{"compound": "hexagonal Ti3Hf3GeSi2", "space_group": "P-62m", "method": "GGA-PBEsol", "elastic constant C33 [GPa]": 207.8, "elastic constant C44 [GPa]": 113.9, "Poisson's ratio (Hill average)": 0.247, "longitudinal speed of sound in a polycrystal [km/s]": 5.580, "transverse speed of sound in a polycrystal [km/s]": 3.236, "elastic Debye temperature [K]": 416.4}
{"compound": "trigonal Al2NbZr3C2", "space_group": "P3m1", "system": "lattice fixed to that of Zr3NbIn2C2", "method": "GGA-PBEsol", "elastic constant C33 [GPa]": 188.5, "elastic constant C44 [GPa]": 87.37, "Poisson's ratio (Hill average)": 0.183, "longitudinal speed of sound in a polycrystal [km/s]": 6.428, "transverse speed of sound in a polycrystal [km/s]": 4.002, "elastic Debye temperature [K]": 508.4}
{"compound": "rhombohedral CoMgLi2N2", "space_group": "R3m", "method": "GGA-PBEsol", "remark": "not the ground state", "elastic constant C33 [GPa]": 184.7, "elastic constant C44 [GPa]": 102.0, "largest spin moment on one atom [μB]": 1.659, "Poisson's ratio (Hill average)": 0.213, "longitudinal speed of sound in a polycrystal [km/s]": 7.676, "transverse speed of sound in a polycrystal [km/s]": 4.634}
{"compound": "tetragonal Sc2Ba2O5", "space_group": "P4/mmm", "system": "pressurized to 20 GPa", "method": "HSE06", "elastic constant C33 [GPa]": 231.4, "elastic constant C44 [GPa]": 68.09, "Poisson's ratio (Hill average)": 0.344, "longitudinal speed of sound in a polycrystal [km/s]": 6.890, "transverse speed of sound in a polycrystal [km/s]": 3.362, "elastic Debye temperature [K]": 469.9}
{"compound": "tetragonal SnZn2Se4", "space_group": "I-42m", "method": "r²SCAN", "elastic constant C33 [GPa]": 60.41, "elastic constant C44 [GPa]": 32.00, "Poisson's ratio (Hill average)": 0.250, "longitudinal speed of sound in a polycrystal [km/s]": 3.591, "transverse speed of sound in a polycrystal [km/s]": 2.072, "elastic Debye temperature [K]": 232.2}
{"compound": "TaCo2Al5", "space_group": "I4/mmm", "system": "at 6 GPa", "method": "GGA-PBEsol", "elastic constant C33 [GPa]": 290.2, "elastic constant C44 [GPa]": 132.2, "Poisson's ratio (Hill average)": 0.226, "longitudinal speed of sound in a polycrystal [km/s]": 7.041, "transverse speed of sound in a polycrystal [km/s]": 4.188, "elastic Debye temperature [K]": 587.3}
{"compound": "tetragonal MnK2Br4", "space_group": "I4/mmm", "method": "GGA-PBEsol", "remark": "not the ground state", "elastic constant C33 [GPa]": 36.85, "elastic constant C44 [GPa]": 5.22, "largest spin moment on one atom [μB]": 4.472, "Poisson's ratio (Hill average)": 0.323, "longitudinal speed of sound in a polycrystal [km/s]": 3.029, "transverse speed of sound in a polycrystal [km/s]": 1.550}
{"compound": "tetragonal Al3CuRu2", "space_group": "P4/mmm", "method": "r²SCAN", "elastic constant C33 [GPa]": 329.1, "elastic constant C44 [GPa]": 109.3, "Poisson's ratio (Hill average)": 0.249, "longitudinal speed of sound in a polycrystal [km/s]": 6.770, "transverse speed of sound in a polycrystal [km/s]": 3.914, "elastic Debye temperature [K]": 547.4}
{"compound": "tetragonal SrCsP", "space_group": "P4/nmm", "system": "lattice fixed to that of CsCaP", "method": "HSE06", "elastic constant C33 [GPa]": 48.54, "elastic constant C44 [GPa]": 6.70, "Poisson's ratio (Hill average)": 0.331, "longitudinal speed of sound in a polycrystal [km/s]": 3.391, "transverse speed of sound in a polycrystal [km/s]": 1.705, "elastic Debye temperature [K]": 174.0}
{"compound": "tetragonal Co3ZrTi2", "space_group": "P4/mmm", "method": "GGA-PBEsol", "elastic constant C33 [GPa]": 313.6, "elastic constant C44 [GPa]": 51.18, "Poisson's ratio (Hill average)": 0.359, "longitudinal speed of sound in a polycrystal [km/s]": 5.899, "transverse speed of sound in a polycrystal [km/s]": 2.764, "elastic Debye temperature [K]": 389.1}
{"compound": "rhombohedral GaCu2AuHf4", "space_group": "R-3m", "method": "GGA-PBEsol", "elastic constant C33 [GPa]": 215.6, "elastic constant C44 [GPa]": 24.49, "Poisson's ratio (Hill average)": 0.408, "longitudinal speed of sound in a polycrystal [km/s]": 3.709, "transverse speed of sound in a polycrystal [km/s]": 1.464, "elastic Debye temperature [K]": 190.5}
{"compound": "Hf7W6O30", "space_group": "P3", "method": "GGA-PBEsol", "elastic constant C33 [GPa]": 190.7, "elastic constant C44 [GPa]": 80.74, "Poisson's ratio (Hill average)": 0.252, "longitudinal speed of sound in a polycrystal [km/s]": 4.951, "transverse speed of sound in a polycrystal [km/s]": 2.852, "elastic Debye temperature [K]": 393.8}
{"compound": "BeNa2GeO4", "space_group": "I-4", "method": "GGA-PBEsol", "elastic constant C33 [GPa]": 84.56, "elastic constant C44 [GPa]": 66.13, "Poisson's ratio (Hill average)": 0.282, "longitudinal speed of sound in a polycrystal [km/s]": 6.372, "transverse speed of sound in a polycrystal [km/s]": 3.510, "elastic Debye temperature [K]": 520.4}
{"compound": "rhombohedral lutetium oxide fluoride", "space_group": "R-3m", "method": "r²SCAN", "elastic constant C33 [GPa]": 227.8, "elastic constant C44 [GPa]": 91.36, "Poisson's ratio (Hill average)": 0.304, "longitudinal speed of sound in a polycrystal [km/s]": 5.228, "transverse speed of sound in a polycrystal [km/s]": 2.776, "elastic Debye temperature [K]": 399.2}
{"compound": "tetragonal PuSi3", "space_group": "P4/mmm", "method": "GGA-PBEsol", "elastic constant C33 [GPa]": 215.1, "elastic constant C44 [GPa]": 107.7, "highest zone-centre vibration of the computed cell [cm⁻¹]": 314.2, "largest spin moment on one atom [μB]": 4.088, "Poisson's ratio (Hill average)": 0.180, "longitudinal speed of sound in a polycrystal [km/s]": 5.280}
{"compound": "trigonal Sn4CuAgNi2", "space_group": "P-3m1", "method": "GGA-PBEsol", "elastic constant C33 [GPa]": 162.2, "elastic constant C44 [GPa]": 62.25, "Poisson's ratio (Hill average)": 0.332, "longitudinal speed of sound in a polycrystal [km/s]": 4.255, "transverse speed of sound in a polycrystal [km/s]": 2.134, "elastic Debye temperature [K]": 270.1}